Computed values

1. HfO<sub>2</sub>:Sc (Pca2₁, 6.25% cation-site substitution, 1.56% of O sites vacant for charge balance), in-plane lattice fixed to the polar phase's (001) plane at +3% biaxial strain, most stable orientation of this phase, one Hf<sub>30</sub>Sc<sub>2</sub>O<sub>63</sub> special quasirandom structure: HSE06 on r2SCAN+rVV10 geometries (remark: not checked against measurements) computed band gap (counting any defect levels) 5.2 eV
2. near-interface Ge dangling bond with three Ge back-bonds at GeO<sub>2</sub>/Ge(001), 0.9 Å into the Ge from interface 1, total charge 0, reaction: Ge• + HCl → Ge-Cl + H: r2SCAN + transition-state theory with a kT/h prefactor (remark: one path at one site in one model; an end point may not be fully relaxed; may include a change elsewhere in the stack; not checked against measurements) log10 of the zero-point-corrected forward rate per second (at 125 °C) -3.6, log10 of the zero-point-corrected forward rate per second (at 400 °C) 3.4, log10 of the zero-point-corrected reverse rate per second (at 125 °C) 9.8, log10 of the zero-point-corrected reverse rate per second (at 400 °C) 11.3
3. HfO<sub>2</sub>(-111) (monoclinic, hydroxylated, terminal OH 2.3/nm², bridging OH 2.3/nm²), band of the Hf-O stretch of O bonded to Hf and Si (the higher in wavenumber of 2 such; one mode per cell) at the reacting site after the step O-H* + SiH3(NSi2H6) → O-SiH3* + disilazane, simulation cell of 1.3 nm²: r2SCAN+rVV10 (remark: not checked against measurements; the product may have lower forms) infrared intensity (per cell, field normal to the surface) 17 km/mol
4. theta-Al<sub>2</sub>O<sub>3</sub>, diffusion of the Sc<sub>Al</sub>-v<sub>Al</sub> complex, path: the lowest for long-range travel along one line, charge -3: HSE06 hybrid DFT (remark: not checked against measurements) migration barrier 2.52 eV
5. ZnInGaO4 in R3m, W on Ga's site, with the pure elements as reservoirs: HSE06 hybrid DFT (remark: a hybrid suits this metal reservoir poorly; not checked against measurements) formation energy with Fermi level at valence band top (charge +1) -0.06 eV
6. wurtzite AlN in P63mc, Ga on Al's site next to S on N's site, charge -1: r2SCAN meta-GGA Bader charge of N (mean over 2 atoms 4.1 Å from the defect's centre) -2.42 e, Bader charge of N (one atom 4.2 Å from the defect's centre) -2.42 e
7. the aqueous cleavage of the Ge-Ge bond of Ge(OH)F2-GeH3 (a cluster model of germanium) by F⁻, 3 further explicit waters, etchant at 1 mol/L, an alternative to the lowest path found, associative path: r2SCAN-D4/SMD//B3LYP-D4 (remark: this method missed its lab check; the vibrations don't confirm a saddle; ωB97M-V's barriers for Ge and SiGe are far above those from measured etch rates) Gibbs energy barrier at 25 °C (largest rise from the reactants or any minimum reached first) 124.6 kJ/mol
8. cubic Rh in Fm-3m, unsupported 2.96-nm-thick nanosheet with (110) faces, made, conduction along [001] at 300 K, 22 atomic planes thick: r2SCAN meta-GGA (remark: not checked against measurements; magnetic here, unlike the bulk, perhaps spuriously; functionals differ widely on its moments) ballistic conductance per width 58.8 G₀/nm, ballistic conductance per cross-sectional area 1.54 ×10¹⁵ S/m², ratio to the bulk's ballistic conductance per area 0.648, ratio to the bulk's conductivity (at the same constant relaxation time) 0.468, share of the ballistic conductance in the majority spin channel 61 %
9. phosphorus at the coincidence-lattice interface between Ir(111) and the N-terminated (000-1) face of wurtzite-structure AlN, 1 solute per 0.77 nm², 4:3 surface unit cell match, twist angle 30°, AlN strain 1% and 1%: r2SCAN meta-GGA (remark: this method missed its lab check; an idealized interface, with no sites tried inside the AlN; the fracture surfaces are metastable; includes a transfer of charge that parted faces wouldn't have) Rice-Wang change in the work of separation per solute atom (negative if embrittling) (solute on the AlN fracture surface) -1.38 eV, change in the work of separation per area (solute on the AlN fracture surface) -0.29 J/m²
10. O-covered Ir(111) (0.25 ML, fcc sites, 2×2), surface Ir atom (bonded to 9 Ir, and to O of the adsorbate; 1.2 Å below the adsorbate-free surface's top heavy atom) beside intact adsorbed EtCOOH, surface coverage 0.98 nm⁻²: PBEsol ΔSCF on r2SCAN+rVV10 geometries (remark: its lab check passed, but had no case like this; at best metastable, as a reacted form is lower) core-level Ir 4f7/2 binding energy (from the Fermi level, calibrated to one measured line) 60.56 eV, core-level Ir 4f7/2 binding-energy shift (relative to the substrate's own line) -0.25 eV
11. zinc-blende InP in F-43m, Pd on In's site, net spin 2 μB at charge -1 and 1 μB at charge -2: DD-r2SCAN + one-dimensional multiphonon theory with HSE06 coupling (remark: the spin is unsure; from an extrapolated curve; other routes probably dominate; such values missed their lab check badly, and real capture can be far faster) direct multiphonon capture cross-section at 300 K (electron capture at charge -1) 5.2e-20 cm²
12. amorphous In-Ga-Zn oxide (In:Ga:Zn = 4:1:1), In atom (bonded to 5 O; to 6 O without the defect; 2.80 Å from the defect) at an O vacancy holding two H (charge 0; as two H on metals; the missing O was bonded to 3 In and 1 Zn; nearest metals In at 2.2 Å, Zn at 2.2 Å, In at 2.3 Å, In at 2.5 Å and Ga at 3.2 Å): r2SCAN meta-GGA (remark: such values missed their lab check, which had only other elements; a learned potential made the glass) quadrupole coupling C_Q of ¹¹⁵In 297 MHz, field-gradient asymmetry η 0.66
13. reactant complex of the gas-phase reaction Ru(cyclo[CHCHCHCHN])(EtCp) + Si(OH)3(Si(OH)3) → Ru(cyclo[CHCHCHCHN])(Si(OH)3) + Si(OH)3(cyclo[C(CH2CH3)CHCHCHCH]), singlet; second reactant: a molecular model of an oxygen vacancy, which is an Si-Si bond; surface modeled: silica: ωB97M-V//ωB97X-D3(BJ) (remark: not checked against measurements) enthalpy at 298 K relative to the separated reactants -53.4 kJ/mol
14. InAl3P4 in P-43m, Sb on P's site, an ordered alloy: r2SCAN with HSE06 band edges highest stable charge 1 e, lowest stable charge 0.00 e
15. TiB2 in P6/mmm, F trapped at a vacancy of Ti, F next to 1 B, including the vacancy's formation, F taken from HF with release of H2, removed Ti referred to the pure element: RPBE on rescaled r2SCAN geometries (remark: not checked against measurements) solution energy (without zero-point energy) 8.71 eV, solution energy (with zero-point energy from r2SCAN) 8.68 eV
16. the reaction SiBr2CH3* → SiBrCH3* + Br* on Si/Ti-terminated C54-TiSi2(131) (axes a < b < c): harmonic transition-state theory on RPBE//rev-vdW-DF2 log10 of the forward rate constant in s⁻¹ (200 °C) 12.2, log10 of the forward rate constant in s⁻¹ (300 °C) 12.3, log10 of the forward rate constant in s⁻¹ (400 °C) 12.3, log10 of the backward rate constant in s⁻¹ (300 °C, per site at unit coverages) 8.1
17. transition state of the gas-phase reaction Mo(N(CH3)2)4 + Si(OH)(NH2)3 → Mo(OSi(NH2)3)(N(CH3)2)3 + HN(CH3)2, singlet path; second reactant: a molecular model of a silanol on nitride; surface modeled: silicon nitride: ωB97X-D3(BJ) Mo-N distance (breaking bond) 2.08 Å, Mo-N Mayer bond order (breaking bond) 0.72, H-O distance (breaking bond) 1.17 Å, H-O Mayer bond order (breaking bond) 0.53, Mo-O distance (forming bond) 2.40 Å, Mo-O Mayer bond order (forming bond) 0.29
18. bare GaN(10-10) surface, ordered monolayer of the sulfonic acid C4H10O3S (R-SO3H → RSO3* + H*, R = butyl, H* on a surface anion), 4.06 molecules/nm², 2 per cell: BEEF-vdW on rev-vdW-DF2 geometries (remark: this kind of calculation missed its lab check; such changes were mostly too negative) change in work function on coating (the step in the vacuum level, with no band bending) -0.45 eV
19. C_O-H complex near the a-Al<sub>2</sub>O<sub>3</sub>/a-InGaZnO<sub>4</sub> interface, 6.9 angstroms inside the InGaZnO<sub>4</sub> (amorphous) from interface 1: HSE06 hybrid DFT (remark: one site in one model; one charge is only metastable; the glass itself may hold the carrier; the passivant doesn't stay bonded at the defect; includes a wider rearrangement of the stack; an unsure charge correction; its depth differs with its charge; this method missed its lab check) transition level above valence band of amorphous InGaZnO4 (+7/+5) 3.35 eV
20. O vacancy occupied by a single H atom in amorphous In<sub>2</sub>O<sub>3</sub>, 150-atom cells, site-averaged: HSE06 (relaxed in HSE06) (remark: a learned potential made the glass; not checked against measurements; the RPA puts such levels lower in energy; leaves out sites that trap nothing, so probably too deep for the whole film; some of its traps are shallow in r2SCAN, and may ionise in a larger cell) transition level below conduction band (+1/-1) -1.31 eV, transition level below conduction band (+1/-1, after any downhill hop at each charge) -1.46 eV
21. interstitial fluorine just below the niobium (110) surface, 1.6 F atoms/nm², lowest-energy site within 2.15 Å below the surface: r2SCAN+rVV10 on rescaled rev-vdW-DF2 geometries (remark: the same calculation in rev-vdW-DF2 missed its lab check on pure metals) absorption energy (F taken from gaseous HF minus ½ H2, negative if exothermic) 1.20 eV, energy relative to F on the surface 3.52 eV
22. 4H-SiC, vanadium dopant on a Si site complexed with a Ge dopant on a Si site, 4H crystal, complex on hexagonal (h) and cubic (k) silicon sites, Q = 0, electron spin 1/2, roughly Cs geometry: r2SCAN on HSE06 geometries net spin on all the C atoms -0.05 electrons, net spin on all the Ge atoms 0.00 electrons, net spin on all the Si atoms 0.08 electrons, net spin on all the V atoms 0.97 electrons
23. SiH2Cl2 adsorbed on Si-terminated MnP-type RhSi(011) (axes b < a < c) precovered with 12.6 Si per nm², 1.58 nm² cell: optB88-vdW//rev-vdW-DF2 (remark: the same calculation in rev-vdW-DF2 missed its lab check on clean surfaces; an adsorbed state may be short-lived; the search may have missed a lower arrangement of the layer) change in adsorption energy from the clean surface (positive if weaker) 0.03 eV
24. Pb/InSe monolayer with one upper-face Se monovacancy (one Pb atom, no substrate), adsorption site on approach from below: r2SCAN+rVV10 Hirshfeld moment of Pb 0.00 μB, net spin moment 0.0 μB